GaP with 1×10¹³ cm⁻³ Be at +0.6% strain was studied in effective-mass theory with HSE06 parameters, where its rms radius equals 2.50 nm.
magnesium-doped GaP (dopant concentration 2×10¹⁶/cm³, strain +0.43%) was studied in effective-mass theory with HSE06 parameters, where its rms radius equals 2.49 nm.